With LDA, we obtain for a neutral Si antisite on the Cu site in BaCaCu2Si2 [No. 164] (24-atom supercell, referenced to the pure elements) (remark: doubtful: it includes the strain energy of another functional's geometry) a defect formation enthalpy ΔHf of -1.27 eV.